crystal & symmetry & case & theory & remark & result \\
\hline
TiCoP(0 0 1) slab & Pnma, No. 62 & 6.8 Å film & r²SCAN & - & DOS within ~0.2 eV of E$_F$ 0.850 states/eV per atom \\
TiW$_3$O$_8$ & P2, No. 3 & - & CHGNet 0.3.0 (machine-learned potential) & doubtful: it relaxed to a cell whose proportions differ from the given one's by over 8% & frequency of the highest optical mode at Γ in the computed cell 595.7 cm-1 \\
Mg2ZrPt9 & P4/mmm & - & HSE12s & - & DOS within ~0.4 eV of E$_F$ 0.564 states/eV per atom \\
Ca3Pd2Ag & P4/mmm & neutral Ag vacancy, 24-atom cell, from the pure elements & DFT-LDA & doubtful: it includes the strain energy of another functional's geometry & formation energy E$_f$ 0.91 eV \\
Ga$_5$N$_2$P$_2$As & Imm2, No. 44 & - & HSE & - & calculated largest eigenvalue gap in the neighborhood of the Fermi level 1.300 eV; calculated energy of the lowest unoccupied state relative to the highest occupied state 1.300 eV \\
WPt$_5$(0 1 0) slab & Cmmm, No. 65 & 17.6 Å film & r2SCAN+SOC & doubtful: it includes the strain energy of another functional's geometry & surface energy γ 1.79 J m⁻² \\
CdSnGe$_2$O$_6$(0 0 1) slab & C2/c, No. 15 & 10.5 Å film & r²SCAN & doubtful: it includes the strain energy of another functional's geometry & surface energy γ 0.56 J m⁻² \\
BaSrMg$_{10}$Ni$_4$ & C2/m, No. 12 & - & PET-OMat-S (machine-learned potential) & - & heat of formation -0.09 eV atom⁻¹ \\
ordered MgSe$_{0.5}$Te$_{0.5}$(1 1 0) slab & P4/mmm, No. 123 & 11.4 Å film & HSEsol & - & conduction band minimum below the vacuum level 3.90 eV \\
Al3In2As2Sb3 & Cm & - & PET-MAD-S 1.6+D3(BJ) (machine-learned potential) & - & cell volume per atom 28.5 Å³ per atom \\
Ta$_2$MoFe & Fm$\bar{3}$m, No. 225 & - & GGA-PBEsol & - & cell volume per atom 15.1 Å³ per atom \\
HgZn$_2$S$_3$(1 1 0) slab & P2$_1$, No. 4 & 7.6 Å film & r²SCAN & - & calculated smallest valence-to-conduction band gap at the same k-point 2.202 eV \\
Ba$_2$Mg$_2$AlGa & Imma, No. 74 & - & PET-OMAD-S (machine-learned potential) & - & K$_0$ 24 GPa \\
Sr$_2$RuRhGe$_2$ & P$\bar{4}$m2, No. 115 & neutral missing strontium atom, 24-atom cell & HSE & - & DOS within ~0.4 eV of E$_F$ 0.355 states/eV per atom \\
Al4PAsSb2 & Pmm2 & S substituting for As, 1 in 4 & HSE & - & calculated largest eigenvalue gap in the neighborhood of the Fermi level 1.066 eV; calculated energy of the lowest unoccupied state relative to the highest occupied state 0.000 eV \\
ScZr$_5$Zn$_4$ & P4/mmm, No. 123 & mercury dopant on a zinc site (site 1 of 2), 1 in 16 & r2SCAN+D3(BJ) & - & substitution energy E$_{sub}$ 0.29 eV \\
NiTi(0 0 1) slab & P2$_1$/m, No. 11 & 18.6 Å film & rMS-RPBEl & doubtful: it includes the strain energy of another functional's geometry & surface energy γ 1.82 J m⁻² \\
Ta6Ru5Rh & C2/m & (100) surface, 6.2 Å film & HSE & doubtful: it includes the strain energy of another functional's geometry & surface energy γ 3.15 J m⁻² \\
Ba7Al13 & P-3m1 & Si substituting for Al (6-fold site), 1 in 26 & GGA-PBEsol & - & lattice parameter a 5.942 angstrom; c-axis lattice parameter 16.92 angstrom; average bond length at the dopant site (6 nearest neighbors) 3.019 angstrom; volumetric strain based on volume per atom -0.485 % \\
Co$_3$Pt$_4$Cu(1 1 0) slab & P4/mmm, No. 123 & 9.5 Å film & r²SCAN & - & surface energy γ 2.11 J m⁻² \\
B11 TiCu & - & manganese dopant on a titanium site, 1 in 16 & optPBE-vdW & doubtful: it includes the strain energy of another functional's geometry & substitution energy E$_{sub}$ 0.80 eV \\
BaAg$_2$HfSe$_4$(0 0 1) slab & I222, No. 23 & 12.8 Å film & sX-LDA & - & E$_{vac}$ − E$_{VBM}$ 5.79 eV \\
Ag$_2$NiAu & Cmmm, No. 65 & - & GGA-PBEsol & - & DOS within ~0.4 eV of E$_F$ 0.913 states/eV per atom; Voigt–Reuss–Hill shear modulus 42.52 GPa; modulus of elasticity (Hill average) 116.8 GPa; ν$_{VRH}$ 0.373; v$_L$ (polycrystal) 4.027 km s⁻¹; v$_t$ (polycrystal) 1.812 km s⁻¹ \\
Ba4TeI4 & C2/m & (010) surface, 4.9 Å film & GGA-PBEsol & - & E$_{vac}$ − E$_F$ 2.28 eV \\
Ba2CoB2O6 & C2/m & - & r²SCAN & not the ground state; doubtful & orientationally averaged effective hole mass (harmonic average) 5.709 m_0 \\
LaPdAuSn2 & P21/m & (010) surface, 6.9 Å film & HISS+SOC & - & E$_{vac}$ − E$_F$ 4.18 eV \\
In$_3$Ga$_5$Se$_4$S$_4$ & P1, No. 1 & phosphorus dopant on a sulfur site (site 2 of 4), 1 in 8 & HSE06+D3(BJ) & - & calculated largest eigenvalue gap in the neighborhood of the Fermi level 0.807 eV; calculated energy of the lowest unoccupied state relative to the highest occupied state 0.000 eV \\
Na$_2$InGaS$_4$ & I$\bar{4}$, No. 82 & - & GGA-PBEsol & - & elastic Debye temperature θ$_D$ 212.2 K \\
La$_2$Al$_2$Ge & Cmcm, No. 63 & - & r²SCAN & - & heat of formation -0.72 eV atom⁻¹ \\
HfTa$_2$MoC$_4$(0 1 0) slab & C2/m, No. 12 & 7.9 Å film & r²SCAN & - & surface energy γ 3.33 J m⁻² \\
RbMnVCl$_6$(11$\bar{2}$0) slab & P312, No. 149 & 9.5 Å film & HSE & - & total magnetic moment per atom 0.78 μB per atom \\
Mg2HgZnSeS3 & Cm & - & PET-OMat-S (machine-learned potential) & - & v$_t$ (polycrystal) 2.194 km s⁻¹; elastic Debye temperature θ$_D$ 253.7 K \\